Computed values

HSE06 on r²SCAN geometries predicts that an O atom (bonded to 1 In and 3 Zn; 3.17 Å from the defect) at an O vacancy holding one H (charge -1; as H on metal; the missing O was bonded to 1 In and 2 Zn; nearest metals Zn at 1.6 Å, Zn at 1.8 Å, In at 1.8 Å, Zn at 2.8 Å and In at 2.9 Å) in amorphous mixed oxide of indium, gallium and zinc in the atomic proportions 1:1:4 (remark: such values missed their lab check; a learned potential made the glass; metals trap two of the electrons, and in HSE06 such forms are almost never as stable as charge +1) has a ¹⁷O quadrupole coupling constant (C_Q) of -1.62 MHz.

LAK on r²SCAN geometries gives an O atom (bonded to 1 In and 2 Ga; 3.43 Å from the defect) at an O vacancy holding one H (charge -1; as H on metal; the missing O was bonded to 1 In and 2 Ga; nearest metals Ga at 1.7 Å, Ga at 2.1 Å, Ga at 2.5 Å, In at 3.2 Å and In at 3.4 Å) in amorphous In-Ga-Zn oxide (In:Ga:Zn = 1:2:1) (remark: such values missed their lab check; a learned potential made the glass; metals trap two of the electrons, and in HSE06 such forms are almost never as stable as charge +1; includes a lasting rearrangement of the glass) a ¹⁷O quadrupole coupling constant (C_Q) of 5.11 MHz.

r²SCAN predicts that an O atom (bonded to 3 Ga and 1 Zn; 3.46 Å from the defect) at interstitial H (charge -1; as a hydroxyl; nearest metals Ga at 2.4 Å, In at 2.4 Å, Ga at 2.5 Å, Zn at 2.6 Å and Ga at 2.7 Å) in amorphous mixed oxide of indium, gallium and zinc in the atomic proportions 1:4:1 (remark: such values missed their lab check; a learned potential made the glass; metals trap two of the electrons, and in HSE06 such forms are almost never as stable as charge +1) has a ¹⁷O quadrupole coupling constant (C_Q) of -3.51 MHz and a ηQ of 0.50.

r²SCAN predicts that an O atom (bonded to 2 In and 2 Zn; 2.88 Å from the defect) at interstitial H (charge -1; as H on metal; nearest metals Zn at 1.7 Å, In at 1.9 Å, Zn at 2.9 Å, Zn at 3.3 Å and Zn at 3.4 Å) in a-In-Zn-O (cation ratio In:Zn = 1:1) (remark: such values missed their lab check; a learned potential made the glass; usually not the lowest form at this charge; includes a lasting rearrangement of the glass) has a ¹⁷O quadrupole coupling constant (C_Q) of -2.32 MHz and a ηQ of 0.52.